TaW2 (I4/mmm, #139) by DFT (LDA) → formation energy -0.1 eV per atom
B3N2P (I-4m2, #119) by MACE-MPA-0+D3(BJ) (machine-learned potential) (remark: doubtful: it relaxed to a cell whose proportions differ from the given one's by over 8%) → formation energy -0.7 eV per atom
ordered Ta0.5Nb0.5N (Pmm2, #25) by DFT-PBEsol → formation energy -1.3 eV per atom
NbVSi (P3m1, #156) by PET-OMAD-S (machine-learned potential) → formation energy 0.0 eV per atom